Simulation summary

With GGA-PBE, we obtain for the (001) facet of rock-salt PbS (t_film = 9.0 Å) a calculated band gap E_g of 1.00 eV. Experiment gives bulk PbS (Fm-3m) a band gap of 0.41 eV (direct).